Simulation summary

When SiS2OF6 (P1) is calculated with r2SCAN+D4, the density is 2.18 g/cm³.

We ran DFT-r2SCAN on SrCu2O3 (Cmmm) and found that its density is 5.51 g/cm³, its energy above competing phases is 5 meV/atom and its cohesive energy is 4.56 eV/atom.

When V8MgO9 (C2/m) is calculated with DFT-r2SCAN, the density is 5.41 g/cm³ and the cohesive energy is 5.88 eV/atom.

When CrCsBr2Cl (P4/mmm) is calculated with r2SCAN+rVV10, the density is 4.50 g/cm³, the cohesive energy is 3.36 eV/atom and the states at Fermi level is 0.177 per eV per atom.

We ran r2SCAN+rVV10 on RhOCl2 (Immm) and found that its density is 4.39 g/cm³, its cohesive energy is 3.51 eV/atom and its states at Fermi level is 0.217 per eV per atom.

We ran DFT-r2SCAN on TlK3O2 (P-4m2) and found that its density is 4.41 g/cm³, its energy above competing phases is 201 meV/atom and its cohesive energy is 2.68 eV/atom.

We ran DFT-PBE on InPd2Dy2 (P4/mbm) and found that its density is 9.75 g/cm³, its energy above competing phases is -13 meV/atom and its states at Fermi level is 0.55 per eV per atom.

Experimentally, MnBr2 (CdI2 type, P-3m1) has a density of 4.385 g/cm³ (298 K, pycnometry in toluene). We ran r2SCAN+U+rVV10 on manganese dibromide (R-3m) and found that its density is 4.41 g/cm³.

We ran DFT-PBE on Hf2SnS6 (P-31m) and found that its density is 4.51 g/cm³, its energy above competing phases is 55 meV/atom and its cohesive energy is 4.94 eV/atom.

When cubic spinel Rh2LiO4 is calculated with DFT-r2SCAN, the density is 6.03 g/cm³, the energy above competing phases is 11 meV/atom, the cohesive energy is 4.63 eV/atom and the states at Fermi level is 0.55 per eV per atom.

We ran DFT-r2SCAN on Sc2BaOF6 (Amm2) and found that its density is 4.26 g/cm³.

We ran DFT-PBE on B2 HfCo (Pm-3m) and found that its density is 12.39 g/cm³, its energy above competing phases is -54 meV/atom, its cohesive energy is 6.10 eV/atom and its states at Fermi level is 0.62 per eV per atom.